First-principles data

## substitutional nitrogen impurity (N_O) in low-density (5.24 g cm⁻³) amorphous InGaZnO4, on a host O site, original nearest neighbours Ga (1.81 Å), Ga (1.86 Å) and Zn (2.00 Å)
HSE06 (relaxed in HSE06) results
remark: a learned potential made the glass; not checked against measurements, and a related check on crystals missed; the RPA puts such levels lower in energy; one site in one model; includes a lasting rearrangement of the glass
(+/-) CTL below the CBM: 0.89 eV

## O_i defect in amorphous In-Ga-Zn oxide, cation ratio In:Ga:Zn = 1:1:2, peroxo site, q = 0 geometry: d(O–Ga) = 1.89 and 1.97 Å, d(O′–Zn) = 2.10 Å, d(O′–In) = 2.14 Å
r2SCAN meta-GGA results
remark: a learned potential made the glass; not checked against measurements, and a related check on crystals missed; the RPA puts such levels lower in energy; one site in one model; includes a lasting rearrangement of the glass
(0/2-) CTL below the CBM: 0.92 eV

## O_i defect in amorphous In-Ga-Zn oxide, cation ratio In:Ga:Zn = 2:1:1, at a site where it rests at charge 0 as a peroxide ion, with O bonded to Zn at 2.06 Å, In at 2.18 Å, In at 2.40 Å, and O bonded to In at 2.16 Å, In at 2.19 Å, Zn at 2.28 Å
DD-PBE0 results
remark: a learned potential made the glass; not checked against measurements, and a related check on crystals missed; one site in one model
(0/2-) CTL below the CBM: 1.16 eV
(0/2-) CTL above the VBM: 1.81 eV

## N occupying the oxygen site in amorphous 3:1:2 In-Ga-Zn oxide, on a host O site, original nearest neighbours Zn (1.93 Å), Zn (1.94 Å) and In (2.05 Å)
HISS results
remark: a learned potential made the glass; not checked against measurements, and a related check on crystals missed; one site in one model
(+/-) CTL below the CBM: 0.94 eV
(+/-) CTL above the VBM: 2.15 eV

## H_i defect in amorphous In-Ga-Zn oxide, cation ratio In:Ga:Zn = 3:1:1, 168-atom model no. 6
DD-PBE0 results
remark: a learned potential made the glass; not checked against measurements
level depth E_C − ε(+1/-1) with each charge at its own most stable site (charge -1 limited to the hydride form): -0.85 eV
depth of the thermodynamic transition level ε(+1/-1) below the CBM, using the most stable site for each charge: -0.32 eV

## Cl occupying the oxygen site in amorphous 1:3:2 In-Ga-Zn oxide, oxygen position formerly bound to one gallium (1.82 Å) and three zinc atoms (1.99, 2.00, 2.02 Å)
DD-PBE0 results
remark: a learned potential made the glass; not checked against measurements; one site in one model; includes a lasting rearrangement of the glass
(+/-) CTL below the CBM: 0.25 eV

## interstitial O in non-crystalline In-Ga oxide of metal ratio In:Ga = 3:1, site that at defect charge 0 hosts a peroxo group, with two O–In bonds of 2.09 and 2.23 Å from one O and two of 2.20 and 2.22 Å from the other
r2SCAN meta-GGA results
remark: a learned potential made the glass; not checked against measurements, and a related check on crystals missed; a single hole may be bound too weakly; one site in one model
(0/-) CTL below the CBM: 0.22 eV
(-/2-) CTL below the CBM: 0.57 eV
(0/-) CTL above the VBM: 1.02 eV
(-/2-) CTL above the VBM: 0.67 eV

## N on O's site in amorphous In-Ga-Zn oxide (In:Ga:Zn = 4:1:1), at an O site originally bonded to Ga at 1.85 Å, Ga at 1.87 Å, In at 2.13 Å
r2SCAN meta-GGA results
remark: a learned potential made the glass; not checked against measurements, and a related check on crystals missed; the RPA puts such levels lower in energy; one site in one model
(+/-) CTL below the CBM: 0.55 eV